Computed values

Compound & Case & Functional & Remark & Binding energy (positive if bound) relative to interstitial H 5.8 Å into the amorphous InGaZn4O7 (Fermi level at the CBM of amorphous InGaZn4O7) [eV] \\
\hline
oxygen-vacancy–hydrogen complex near the interface of an amorphous HfO$_2$ film on amorphous InGaZn$_4$O$_7$ & 0.9 Å into the a-InGaZn$_4$O$_7$ from interface 2 & HSE & one site in one model; the passivant doesn't stay bonded at the defect; a nearby site is lower; a lower state of another sort isn't counted; includes a wider rearrangement of the stack; not checked against measurements & 0.99 \\